DFT results

compound, space group, theory, remark, magnetic moment [μB per atom]
Li5Mn6O12, "P1, #1", hybrid DFT (HSE06), -, 0.00
YZrGa3, Cmcm, DFT (r2SCAN), -, 0.00
CdAsP, "Pna21, #33", r2SCAN+rVV10, -, 0.00
ordered CaTe0.25S0.75, "Pm-3m, #221", DFT (r2SCAN), -, 0.00
SrAuGa, "Imm2, #44", DFT (r2SCAN), -, 0.00
CaGaGeH, "P3m1, #156", DFT (r2SCAN), -, 0.00
ZnGaON, "Pmc21, #26", DFT (r2SCAN), -, 0.00
CsLaCdTe3, Cmcm, DFT (r2SCAN), -, 0.00
K3AsSe3, P213, r2SCAN+rVV10, -, 0.00
tetragonal InTe, I4/mcm, DFT (r2SCAN), -, 0.00
PbUO2(SeO3)2, Pmc21, r2SCANh, -, 0.00
Cs2Pd3, "C2/m, #12", DFT (r2SCAN), the magnetic order is undecided, 0.04
NaPd5Si2, "I4/mmm, #139", DFT (r2SCAN), -, 0.00
Hf5Ge3B, "P63/mcm, #193", DFT (r2SCAN), -, 0.00
CaSb2Te4, R-3m, HSEsol, -, 0.00
ScCo3Al2, P-3m1, DFT (r2SCAN), -, 0.00